Simulation summary

* rhombohedral Mg2Cd3S4Se in R3m, +0.75% isotropic strain within the (10-10) plane: r2SCAN meta-GGA computed smallest direct gap 1.587 eV
* monoclinic ZnCdOS in Cc: DFT (PBEsol) mean electron mass 0.09 electron masses
* Na3ClBr2 in P-3m1: DFT-LDA lowest optical phonon at the zone centre (negative if imaginary) 68.84 cm⁻¹
* monoclinic Bi2Sb2SSeTe4 in Cm: DD-r2SCANH computed band gap 0.75 eV
* Cd3SSeTe in P3m1: mTASK mean electron mass 0.17 electron masses
* rhombohedral Cs2AgBr in R3m: HSE06 hybrid DFT computed smallest direct gap 2.278 eV
* ZnAlBO4 in I-4: RPA@r2SCAN energy of formation -2.65 eV per atom
* NaAlI4 in I-4, on the lattice of CuAlI4: DFT-LDA lowest optical phonon at the zone centre (negative if imaginary) 34.83 cm⁻¹
* CdSnZn2Te4 in I-4, +1.5% uniaxial strain along [001], other dimensions held: HSE06 hybrid DFT computed smallest direct gap 1.861 eV, energy relative to the unstrained cell 1.064 meV/atom, uniaxial stress, positive in tension 0.658 GPa
* cubic NbW2 in Fd-3m: SevenNet-l3i5 (machine-learned potential) volume 17.5 Å³ per atom
* delafossite LaCuO2 in R-3m, +2% uniaxial strain along [11-20]: DFT (PBEsol) computed band gap 2.31 eV
* rhombohedral Zn3Ga2Se6 in R3, uniaxially strained by +1% along [0001]: r2SCAN meta-GGA lowest optical phonon at the zone centre (negative if imaginary) 55.84 cm⁻¹, mean electronic relative permittivity 6.477, long-wavelength refractive index (mean over directions) 2.545